Calculated properties

Compound; Symmetry; Case; Functional; Calculated bandgap [eV]
CaLaNi2Si4; Amm2; at 2 GPa; PBEsol; 0.00
InBNP; R3m; at 5 GPa; SCAN+rVV10; 0.38
K2YBiS4; P2/m; +2.25% uniaxial strain along [100]; r²SCAN; 2.50
RbK2LaBr6; R3; -; B1WC; 5.96
Ba3SSe2; P-3m1; -; r2SCANh; 2.96
AgHgSc2Au4Si4; Imm2; -; HSE06; 0.00
In2AlGaSe4; P1; +1.6% biaxial strain in the (001) plane; sX-LDA; 0.72
La5Ag; P4/mmm; +2% biaxial strain in the (110) plane; MS-B86bl; 0.00